Calculated properties

*H2O → *OH + *H over Mo(111) by optB88-vdW//rev-vdW-DF2 (remark: the same calculation in rev-vdW-DF2 missed its lab check) -> activation energy from the adsorbed reactant 0.47 eV, ETS − E(gas-phase reactant) -0.30 eV
cyclo[C(CH2CH3)(O)CCHCHCH]* → cyclo[C(CH2CH3)(O)CCCHCH]* + H* on Ru(10-15) by rev-vdW-DF2 (remark: this method missed its lab check) -> activation energy from the adsorbed reactant 0.47 eV
O3* → O2* + O* on Rh(111) precovered with 6.0 O/nm², surface cell area 1.01 nm² by rev-vdW-DF2 (remark: this method missed its lab check on clean surfaces' barriers; an adsorbed state may be short-lived; it may split as it lands) -> activation energy from the adsorbed reactant 0.03 eV
surface reaction COH_ads → CO_ads + H_ads on NiSi(111), Ni/Si termination by RPBE//rev-vdW-DF2 -> activation energy from the adsorbed reactant 0.68 eV
reaction Al(CH3CH(CH2)CH3)(N(CH3)2)* → Al(N(CH3)2)* + CH3CH(CH2)CH3* on Al-terminated γ-TiAl(110) by RPBE//rev-vdW-DF2 -> activation energy from the adsorbed reactant 0.84 eV
*CH2CF2 → *CHCF2 + *H over Ir(111) by rev-vdW-DF2 (remark: this method missed its lab check) -> activation energy from the adsorbed reactant 0.34 eV, ETS − E(gas-phase reactant) -1.11 eV
the reaction CH3NC(CH3)NCH2* → CH3CNCH3* + CH2N* on Al/Sc-terminated Al3Sc(111) by optB88-vdW//rev-vdW-DF2 (remark: the same calculation in rev-vdW-DF2 missed its lab check) -> activation energy from the adsorbed reactant 0.73 eV, ETS − E(gas-phase reactant) -2.40 eV
*Mo(NH3)F6 → *MoF6 + *NH3 on β-Mo2N(001) (Mo/N-terminated) by RPBE//rev-vdW-DF2 -> activation energy from the adsorbed reactant 0.84 eV